Simulation summary

compound, symmetry, functional, result
Cs2TlAs3P4(2 2 -1) surface, No. 9, r2SCAN+rVV10, surface energy 0.24 J/m²
Nb2Ge, No. 129, GGA-PBEsol, energy of formation -0.42 eV per atom
SnGeO4, Cmmm, DD-r2SCANH with spin-orbit coupling, computed band gap 4.10 eV
Ge11Si3Se20S8, No. 16, an optimally tuned hybrid (PBE-based), tuned share of exact exchange at short range 29.5 %; spread of the Wannier function that it's tuned on 2.16 Å²
AlV3O6F2, No. 51, r2SCAN+U, computed band gap 0.68 eV
Rb2MgHgCdTe4, No. 23, HSE06 hybrid DFT, computed least direct gap 2.19 eV; computed band gap with spin-orbit coupling 1.97 eV
BeZrN2, No. 156, r2SCAN meta-GGA, energy of formation -1.37 eV per atom
Fe2Pd(3 3 1) surface, No. 227, r2SCAN meta-GGA, surface energy 2.11 J/m²
GaSiPN4, No. 146, HSE06 hybrid DFT, computed least direct gap 5.90 eV
NaYCd2Te4, P-3m1, HSE06 hybrid DFT, computed band gap 1.82 eV
HfSnS4, P2/m, HSE06+D3, computed least direct gap 1.53 eV; density 5.43 g/cm³; energy above competing phases 61 meV/atom
B20 PtGa(1 1 0) surface, -, r2SCAN meta-GGA, surface energy 1.31 J/m²